Calculated properties

Crystal & Case & Theory & Remark & Result \\
\hline
a free-standing (111) film of 8 cation layers cut from monoclinic (P21/c) Hf0.5Zr0.5O2 & Hf and Zr in alternate planes, with 4 H2O taken up on each face per 49 Å² cell & one-shot HSE06 on r2SCAN+rVV10 orbitals and geometries & not checked against measurements & energy above the monoclinic bulk (space group P21/c), with H$_{2}$O referenced to the free molecule at 0 K -13.1 meV per cation \\
free-standing (110) slab of polar orthorhombic (Pca21) HfO$_{2}$ with 8 cation layers & polar axis c, with 4 H2O taken up on each face per 36 Å² cell & PBEsol on r2SCAN+rVV10 geometries & not checked against measurements & energy above the monoclinic bulk (space group P21/c), with H$_{2}$O referenced to the free molecule at 0 K -150.0 meV per cation; bulk energy difference ΔE, parent phase minus monoclinic (P21/c) phase 60.0 meV per cation \\
unsupported 6-cation-layer ZrO$_{2}$ (001) slab cleaved from the antipolar Pbca phase & indexed on a 10.1 × 5.3 × 5.1 Å cell, with 2 H2O taken up on each face per 53 Å² cell & r2SCAN+rVV10 & not checked against measurements & energy above the monoclinic bulk (space group P21/c), with H$_{2}$O referenced to the free molecule at 0 K 189.0 meV per cation; bulk energy difference ΔE, parent phase minus monoclinic (P21/c) phase 21.0 meV per cation \\